{"formula": "antiperovskite Co3SnC", "sg": "Pm-3m", "case": "-2.4% biaxial strain in the (001) plane", "xc": "PET-OMat-S (machine-learned potential)", "average volume per atom [Å³/atom]": 11.0}